DFT results

MoIr2Co (I4/mmm, #139) / SevenNet-0 (machine-learned potential) / energy of formation -0.23 eV per atom